First-principles data

beta-Ga₂O₃, Li atom occupying a Ga lattice site adjacent to a Ti atom occupying a Ga lattice site, charge +2, spin 3/2, on the Ga site with 4 O at a mean 1.84 Å and the Ga site with 6 O at a mean 2.00 Å, about Cs symmetry | PBEsol on HSE06 geometries (remark: the ground state is unsure) | total net spin on gallium atoms: -0.05 electrons | total net spin on lithium atoms: -0.01 electrons | total net spin on oxygen atoms: 3.06 electrons | total net spin on titanium atoms: 0.00 electrons
zinc-blende GaP (F-43m), Hf on Ga's site, charge 0, spin 1/2, about D2 symmetry | DD-PBE0 on HSE06 geometries | total net spin on gallium atoms: 0.20 electrons | total net spin on hafnium atoms: 0.52 electrons | total net spin on phosphorus atoms: 0.27 electrons
wurtzite GaN, Ru interstitial, charge +1, spin 1/2, about Cs symmetry | r²SCAN on HSE06 geometries (remark: this charge is never the stable one) | total net spin on gallium atoms: 0.06 electrons | total net spin on nitrogen atoms: 0.23 electrons | total net spin on ruthenium atoms: 0.71 electrons
MgO (Fm-3m), Ga on Mg's site next to a vacancy of Mg, charge +1, spin 1, about C2v symmetry | HSE06 hybrid DFT | total net spin on gallium atoms: 0.00 electrons | total net spin on magnesium atoms: -0.03 electrons | total net spin on oxygen atoms: 2.03 electrons
tetragonal GeO₂, Ga atom occupying a Ge lattice site adjacent to a Ga atom occupying a Ge lattice site, charge 0, spin 1, about Cs symmetry | DD-PBE0 on HSE06 geometries | total net spin on gallium atoms: -0.02 electrons | total net spin on germanium atoms: -0.03 electrons | total net spin on oxygen atoms: 2.05 electrons
GaInO₄Zn (P2/m), Ir atom occupying a Ga lattice site, Ga and Zn ordered in rows, charge 0, spin 1, about Cs symmetry | DD-PBE0 on HSE06 geometries | total net spin on gallium atoms: 0.02 electrons | total net spin on indium atoms: 0.00 electrons | total net spin on iridium atoms: 1.44 electrons | total net spin on oxygen atoms: 0.49 electrons | total net spin on zinc atoms: 0.04 electrons
monoclinic ZrO2 (P21/c), Ga on Zr's site, charge 0, spin 1/2, about C1 symmetry | DD-PBE0 on HSE06 geometries (remark: a lower, rearranged state exists) | total net spin on gallium atoms: -0.01 electrons | total net spin on oxygen atoms: 1.03 electrons | total net spin on zirconium atoms: -0.03 electrons
diamond cubic Si (Fd-3m), Ga on Si's site next to interstitial Mn, charge 0, spin 2, about Cs symmetry | PBEsol on HSE06 geometries | total net spin on gallium atoms: 0.08 electrons | total net spin on manganese atoms: 3.17 electrons | total net spin on silicon atoms: 0.75 electrons
HfO₄Zr (Pc), Ga atom occupying a Hf lattice site adjacent to a La atom occupying a Zr lattice site, polar orthorhombic phase, Hf and Zr in alternate (001) planes, charge -1, spin 1/2, about C1 symmetry | r²SCAN on HSE06 geometries (remark: this charge is never the stable one) | total net spin on gallium atoms: 0.00 electrons | total net spin on hafnium atoms: -0.01 electrons | total net spin on lanthanum atoms: 0.02 electrons | total net spin on oxygen atoms: 1.01 electrons | total net spin on zirconium atoms: -0.02 electrons